Simulation summary

SevenNet-l3i5+D3(BJ) (machine-learned potential) gives Li8SnO6 (R-3) a formation energy from the elements of -2.00 eV per atom.
In the lab, ZnSiO3 (phase not stated) shows a formation enthalpy of -1260 kJ/mol (298 K). DFT-r2SCAN gives zinc metasilicate (ZnSiO3) (Cm) a formation energy from the elements of -2.22 eV per atom.